According to scalar-relativistic MP2, an isolated neutral Li–Al atom pair (lowest state found, head-on (180° c.m. scattering), c.m. energies) (remark: not checked against measurements) has a distance of closest approach at 1000 eV of 0.1969 angstrom and a distance of closest approach at 3000 eV of 0.1028 angstrom. According to scalar-relativistic r²SCAN, an isolated neutral Li–Mn atom pair (lowest state found, head-on (180° c.m. scattering), c.m. energies) (remark: not checked against measurements) has a distance of closest approach at 1 eV of 1.791 angstrom, a distance of closest approach at 3 eV of 1.497 angstrom, a distance of closest approach at 10 eV of 1.118 angstrom, a distance of closest approach at 30 eV of 0.858 angstrom, a distance of closest approach at 100 eV of 0.615 angstrom and a distance of closest approach at 300 eV of 0.4174 angstrom. At the scalar-relativistic MP2 level, an isolated pair of neutral Sn and Pt atoms (lowest electronic state found, head-on collision, by centre-of-mass energy) (remark: not checked against measurements; lacks spin-orbit coupling, which matters here) shows a distance of closest approach at 1 eV of 1.844 angstrom, a distance of closest approach at 3 eV of 1.795 angstrom, a distance of closest approach at 10 eV of 1.678 angstrom, a distance of closest approach at 30 eV of 1.506 angstrom, a distance of closest approach at 100 eV of 1.259 angstrom and a distance of closest approach at 300 eV of 1.010 angstrom. According to scalar-relativistic Hartree-Fock, an isolated neutral Ti–Kr atom pair (lowest state found, head-on (180° c.m. scattering), c.m. energies) (remark: not checked against measurements) has a distance of closest approach at 1 eV of 2.639 angstrom, a distance of closest approach at 3 eV of 2.155 angstrom, a distance of closest approach at 10 eV of 1.759 angstrom, a distance of closest approach at 30 eV of 1.425 angstrom, a distance of closest approach at 100 eV of 1.077 angstrom and a distance of closest approach at 300 eV of 0.813 angstrom.